Calculated properties

- (100)-oriented Fr$_{4}$RbBr$_{5}$ surface (Immm, #71), 5.1 Å thick film: SCAN+rVV10 electron affinity 1.26 eV
- (10$\bar{1}$0)-oriented SrSn$_{2}$Se$_{3}$ surface (P$\bar{3}$m1, #164), 14.8 Å thick film: HSEsol electron affinity 4.01 eV
- (11$\bar{2}$0)-oriented ordered Cs$_{0.5}$K$_{0.5}$CdSb surface (P$\bar{3}$m1, #164), 4.8 Å thick film: PBEsol+D3(BJ) electron affinity 2.26 eV
- (11$\bar{2}$0)-oriented GaAl$_{2}$N$_{2}$P surface (P3m1, #156), 5.0 Å thick film: r2SCAN+D3(BJ) electron affinity 4.03 eV
- gallium niobate (GaNbO$_{4}$) (I4$_{1}$md, #109), (110) face, 4.6 Å thick film: HSEsol electron affinity 4.09 eV
- (001)-oriented Zr$_{5}$Te$_{4}$ surface (I4/m, #87), 3.8 Å thick film: DFT-PBEsol electron affinity 3.70 eV
- strontium zinc oxide (SrZnO$_{2}$) (Pnma, #62), (010) face, 5.0 Å thick film: DFT-r2SCAN electron affinity 2.59 eV
- Cu$_{2}$SnCl$_{6}$ (R3, #146), two-dimensional crystal, 1 monolayer: HSE06+D3 electron affinity 4.51 eV
- Li2Ba2ZrS5 (C2/m), (010) surface, 8.0 Å film: DFT-PBEsol electron affinity 2.87 eV
- ScClI2 (C2/m), sheet, 2 layers: BEEF-vdW electron affinity 4.37 eV
- CdCu₂GeSSe₃ (Cm, No. 8), (010) slab, d_slab = 16.0 Å: BEEF-vdW electron affinity 4.96 eV
- lithium sulfide (Li$_{2}$S) (P6$_{3}$/mmc, #194), (11$\bar{2}$0) face, 5.8 Å thick film: LAK electron affinity 1.98 eV
- (100)-oriented KTlS surface (P2$_{1}$/m, #11), 22.2 Å thick film: r2SCAN+SOC electron affinity 1.71 eV
- (100)-oriented GdCuO$_{3}$ surface (Pnma, #62), 12.5 Å thick film: DFT-r2SCAN electron affinity 5.51 eV
- (010)-oriented Pb$_{4}$CdS$_{5}$ surface (Immm, #71), 11.7 Å thick film: DFT-PBEsol electron affinity 3.30 eV
- (010)-oriented InSb$_{3}$Se$_{6}$ surface (P2$_{1}$/m, #11), 8.2 Å thick film: DFT-r2SCAN electron affinity 4.05 eV
- (11$\bar{2}$0)-oriented TiSi$_{2}$C$_{3}$ surface (P3m1, #156), 7.8 Å thick film: DFT-PBEsol electron affinity 4.07 eV
- (100)-oriented RbIn$_{4}$I$_{5}$ surface (I4/m, #87), 10.9 Å thick film: r2SCAN+SOC electron affinity 2.56 eV
- (11$\bar{2}$0)-oriented Al$_{4}$N$_{3}$P surface (P3m1, #156), 6.5 Å thick film: DFT-PBEsol electron affinity 3.50 eV
- HBiSe$_{2}$O$_{6}$, two-dimensional crystal: optB86b-vdW (remark: doubtful) electron affinity 2.41 eV
- (100)-oriented CdZn$_{2}$Te$_{3}$ surface (Cmc2$_{1}$, #36), 13.1 Å thick film: DFT-r2SCAN electron affinity 3.44 eV
- CdAt2 (R-3m), sheet, 2 layers: MGGAC electron affinity 3.68 eV
- Ag2GeTe3 (Cmc21), (110) surface, 6.6 Å film: DFT-HSE06 electron affinity 4.08 eV
- zinc metatitanate (ZnTiO$_{3}$) (P$\bar{1}$, #2), (001) face, 10.0 Å thick film: DFT-HSE06 electron affinity 3.55 eV